Simulation summary

clean Ru(0001), reaction Ru(tmm)(CO)3 → Ru(tmm)(CO)2* + CO* (Ru(tmm)(CO)3 = tricarbonyl(trimethylenemethane)ruthenium) at a full inhibitor layer of diethyl disulfide (bound by Et2S2 → 2 C2H5S*; 2.5 per nm²), less one molecule per cell,, lateral cell area: 1.57 nm² / r2SCAN+rVV10 (remark: not checked against measurements; from a constrained structure, not a true saddle; the inhibitors move aside, over an unknown barrier) / transition-state energy (relative to the separated reactants) -3.34 eV / shift of the transition-state energy by the inhibitor (inhibited less uninhibited surface, each at its best site) 0.60 eV
clean W(110), WCl5 adsorbed on a full inhibitor layer of aniline (bound by aniline → C6H6N* + ½ H2; 2.7 per nm²), less one molecule per cell,, lateral cell area: 1.48 nm² / transition-state theory on r2SCAN+rVV10 (remark: not checked against measurements; with estimated vibrations) / Arrhenius activation energy of molecular desorption (400 °C) 4.89 eV / log10 of the prefactor of molecular desorption in s⁻¹ (400 °C) 17.6 / log10 of the rate constant of molecular desorption in s⁻¹ (250 °C) -29.5 / log10 of the rate constant of molecular desorption in s⁻¹ (400 °C) -19.0 / log10 of the rate constant of molecular desorption in s⁻¹ (550 °C) -12.4
amorphous HfO2 with 6.7 OH per nm², reaction [C6H6N]* + Hf(OiPr)4 → OiPr* + [C6H6N]Hf(OiPr)3 (Hf(OiPr)4 = tetraisopropoxohafnium) at a full inhibitor layer of aniline (bound by aniline + OH* → C6H6N* + H2O; 4.2 per nm²), 1.19 nm² cell / rev-vdW-DF2//r2SCAN+rVV10 (remark: not checked against measurements; one patch of a glass that a learned potential made) / reaction energy (from the separated reactants to the adsorbed products) -0.20 eV
amorphous SiO₂ at an OH density of 4.1 per nm² on which Ru(cymene)(chd) has bound as O-Ru(cymene)(chd·H)* by taking H from a surface O-H*, reaction Ru(cymene)(chd·H)* + H2 → RuH(cymene)* + chd·H2, lateral cell area: 1.45 nm² / r2SCAN+rVV10 (remark: a structure isn't fully relaxed; one patch of a glass that a learned potential made; the precursor's own reaction is doubtful; the slab has a lower form) / Bader charge of the reacting Ru atom at the transition state 0.86 e / Bader charge of the reacting C atom at the transition state -0.12 e
disordered RuO2 layer on Ru(0001), with 3.8 OH per nm² (a model of ruthenium's native oxide), reaction MoO2Br2 → MoO2Br* + Br*, 1.57 nm² cell, gas at 10 Pa / transition-state theory on r2SCAN+rVV10 (remark: this method missed its lab check on sticking probabilities; includes a change of the surface's moments; one patch of a glass that a learned potential made; the adsorbed molecule has a nearly broken bond; the saddle may be that of another motion; with estimated vibrations) / log10 of the prefactor of the reaction from the adsorbed state in s⁻¹ (250 °C) 13.5 / log10 of the rate constant of the reaction from the adsorbed state in s⁻¹ (250 °C) 0.4
bare TaN(100) (cubic, distorted), reaction MoCl5 → MoCl4* + Cl*, A = 1.54 nm², P = 10 Pa / transition-state theory on rev-vdW-DF2//r2SCAN+rVV10 (remark: this method missed its lab check on sticking probabilities; from a constrained structure, not a true saddle; includes a rearrangement of the surface; its electronic state is in doubt; the ideal slab's distortion is peculiar to this cell; with estimated vibrations) / Arrhenius activation energy of the reaction from the adsorbed state (250 °C) 0.52 eV / log10 of the rate constant of the reaction from the adsorbed state in s⁻¹ (250 °C) 7.6
clean Cu(111), reaction [C6H6N]* + NiCp2 → C5H5* + [C6H6N]Ni(C5H5) (NiCp2 = bis(cyclopentadienyl)nickel) at a full inhibitor layer of aniline (bound by aniline → C6H6N* + ½ H2; 5.4 per nm²), less one molecule per cell,, A = 1.48 nm², P = 10 Pa / transition-state theory on optB88-vdW//r2SCAN+rVV10 (remark: not checked against measurements; a higher saddle may lie on the way; a lower path may exist; an inhibitor lifts off the surface, over an unknown barrier; from a constrained structure, not a true saddle; with estimated vibrations) / log10 of the net rate per site in s⁻¹, ignoring competing reactions (150 °C) -30.4 / log10 of the net rate per site in s⁻¹, ignoring competing reactions (250 °C) -24.5 / log10 of the net rate per site in s⁻¹, ignoring competing reactions (350 °C) -20.5
bare TiN(100) slab, diethylzinc adsorbed on a full inhibitor layer of butanethiol (bound by BuSH → C4H9S* + ½ H2; 5.6 per nm²), less one molecule per cell,, lateral cell area: 1.78 nm² / rev-vdW-DF2//r2SCAN+rVV10 (remark: not checked against measurements; the reference layer relaxed to a lower form) / molecular adsorption energy (negative if bound) -0.43 eV
2×1 reconstruction of Si(100) with one OH and one H coadsorbed on each dimer and OH at the same end of every dimer in a row, reaction Si-H* + RuO4 → Si-(RuO4·H)*, lateral cell area: 1.18 nm² / optB88-vdW//r2SCAN+rVV10 (remark: not checked against measurements; a structure isn't fully relaxed; its electronic state is in doubt; other bonds change too) / reaction energy (from the separated reactants to the adsorbed products) -2.96 eV
amorphous Si₃N₄ surface with 4.3 F atoms and 4.3 NH groups per nm², reaction F* + Hf(NEtMe)4 → NEtMe* + HfF(NEtMe)3 (Hf(NEtMe)4 = tetrakis(ethylmethylamido)hafnium), A = 1.16 nm², P = 10 Pa / transition-state theory on r2SCAN+rVV10 (remark: this method missed its lab check on sticking probabilities; crowded by its periodic images; its edge-sharing tetrahedra may be unusually reactive; one patch of a glass that a learned potential made; the slab has a lower form; with estimated vibrations) / log10 of the net rate per site in s⁻¹, ignoring competing reactions (150 °C) -3.1 / log10 of the net rate per site in s⁻¹, ignoring competing reactions (250 °C) -3.6 / log10 of the net rate per site in s⁻¹, ignoring competing reactions (350 °C) -3.8 / log10 of the net rate per site in s⁻¹, ignoring competing reactions (450 °C) -4.0
wurtzite CoO(0001) with 5.7 bridging OH per nm² (a model of cobalt's native oxide), reaction Ru(PhEt)(Et-chd) → C16H21Ru* + H* (by C-H scission, and then H2O leaves to the gas, taking the surface's OH with it; Ru(PhEt)(Et-chd) = (1-ethyl-1,4-cyclohexadiene)(ethylbenzene)ruthenium), 1.40 nm² cell / HSE06-D3(BJ)//r2SCAN+rVV10 (remark: r2SCAN+rVV10 missed its lab check on barriers; a lower path may exist) / transition-state energy (relative to the separated reactants) 0.31 eV
a-Al₂O₃ with a surface OH coverage of 7.2 per nm², reaction O-H* + WOCl4 → O-WOCl3* + HCl at a full inhibitor layer of aniline (bound by aniline + OH* → C6H6N* + H2O; 4.5 per nm²), A = 1.11 nm², P = 10 Pa / transition-state theory on rev-vdW-DF2//r2SCAN+rVV10 (remark: not checked against measurements; from a constrained structure, not a true saddle; its electronic state is in doubt; one patch of a glass that a learned potential made; the final products' energy is unknown; the slab has a lower form; with estimated vibrations) / log10 of the net rate per site in s⁻¹, ignoring competing reactions (250 °C) -37.7 / log10 of the net rate per site in s⁻¹, ignoring competing reactions (400 °C) -29.4 / log10 of the net rate per site in s⁻¹, ignoring competing reactions (550 °C) -24.2
clean NiSi(010) facet (space group No. 62 in the Pnma setting, shortest lattice vector b), reaction Ru(dmbd)(CO)3 → C9H9O3Ru* + H* (by C-H scission; Ru(dmbd)(CO)3 = tricarbonyl(2,3-dimethylbutadiene)ruthenium), A = 1.13 nm², P = 10 Pa / transition-state theory on r2SCAN+rVV10 (remark: this method missed its lab check on sticking probabilities; a lower path may exist; a lower, reacted state exists; assumes that the H is carried off; includes a rearrangement of the surface; the slab has a lower form) / log10 of the net rate per site in s⁻¹, ignoring competing reactions (150 °C) 0.0 / log10 of the net rate per site in s⁻¹, ignoring competing reactions (250 °C) 2.8 / log10 of the net rate per site in s⁻¹, ignoring competing reactions (350 °C) 3.8 / log10 of the net rate per site in s⁻¹, ignoring competing reactions (450 °C) 3.3
amorphous MoO3 with 4.1 OH per nm² (a model of molybdenum's native oxide), carrying the product of Ru(chd)(CO)3 → Ru(chd)(CO)2* + CO, reaction Ru(chd)(CO)2* + H2 → Ru(chd)(CO)2(H2) (which leaves the surface), A = 1.46 nm², P = 10 Pa / transition-state theory on rev-vdW-DF2//r2SCAN+rVV10 (remark: not checked against measurements; a spin crossing wasn't calculated; no saddle was found; one patch of a glass that a learned potential made; the barrier from the intact adsorbed state is unknown; the precursor's own reaction is doubtful) / log10 of the reaction probability per collision (250 °C) -8.5
bare WC(0001), ending in W, MoO2Cl2 adsorbed on a full inhibitor layer of (dimethylamino)trimethylsilane (bound by SiMe3(NMe2) → SiC4H12N* + CH3*; 1.1 per nm²), 0.88 nm² cell / transition-state theory on r2SCAN+rVV10 (remark: not checked against measurements; with estimated vibrations) / Arrhenius activation energy of molecular desorption (400 °C) 3.60 eV / log10 of the prefactor of molecular desorption in s⁻¹ (400 °C) 18.4 / log10 of the rate constant of molecular desorption in s⁻¹ (250 °C) -16.3 / log10 of the rate constant of molecular desorption in s⁻¹ (400 °C) -8.5 / log10 of the rate constant of molecular desorption in s⁻¹ (550 °C) -3.6